First-principles data

Compound & Symmetry & System & Method & Result \\
\hline
MgScPt$_4$Si$_2$ (magnesium scandium platinum silicide) & Amm2 & neutral Mg on the Si site (9-fold site), supercell of 24 atoms & TM & N(E) within ~0.4 eV of E$_F$ 0.331 states/eV per atom \\
Ti-Rh-Al compound TiRh$_2$Al$_8$ & Immm & neutral Al vacancy (next to 8 Al, 2 Rh and 2 Ti), supercell of 33 atoms & PBEsol & N(E) within ~0.4 eV of E$_F$ 0.440 states/eV per atom \\
Y$_3$Sc$_3$AsS$_5$ & Cm & - & vdW-DF2 & N(E) within ~0.4 eV of E$_F$ 0.505 states/eV per atom \\
W-Pd compound WPd$_{12}$ & Im-3 & substitutional Co on the Pd site, substituted fraction x = 1/24 & r²SCAN & N(E) within ~0.4 eV of E$_F$ 0.920 states/eV per atom; spin polarization near E$_F$ -7.22 %; net magnetic moment of the simulation cell (spin only) 2.94 μ_B; maximum local spin moment 2.325 μ_B \\
WC-type ruthenium monoboride & - & substitutional Bi on the Ru site, substituted fraction x = 1/18 & PBEsol & N(E) within ~0.4 eV of E$_F$ 0.335 states/eV per atom \\
Hf-Zn-In compound Hf$_2$Zn$_3$In & Fmmm & neutral In on the Hf site (next to 2 Hf, 2 In and 10 Zn), supercell of 36 atoms & PBEsol & N(E) within ~0.4 eV of E$_F$ 0.449 states/eV per atom \\
Ti$_5$Nb$_5$Si$_6$ (titanium niobium silicide) & Cm & neutral Nb vacancy (next to 6 Nb, 5 Si and 4 Ti), supercell of 48 atoms & LDA & N(E) within ~0.4 eV of E$_F$ 0.764 states/eV per atom \\
CaRhGe$_3$ (calcium rhodium germanide) & I4mm & substitutional Cd on the Ca site, substituted fraction x = 1/5 & HISS & N(E) within ~0.4 eV of E$_F$ 0.284 states/eV per atom \\
B2 ScAu & - & substitutional Hf on the Sc site, substituted fraction x = 1/16 & PBEsol & N(E) within ~0.4 eV of E$_F$ 0.852 states/eV per atom \\
Zr$_4$Sb$_2$AsP & P-3m1 & neutral Sb vacancy, supercell of 32 atoms & r²SCAN & N(E) within ~0.4 eV of E$_F$ 0.393 states/eV per atom \\
Co$_2$In$_2$SnSb (cobalt indium tin antimonide) & Cm & - & LDA & N(E) within ~0.4 eV of E$_F$ 0.736 states/eV per atom \\
V-Ir-Al compound VIr$_2$Al$_8$ & Immm & - & HSE06 & N(E) within ~0.4 eV of E$_F$ 0.136 states/eV per atom \\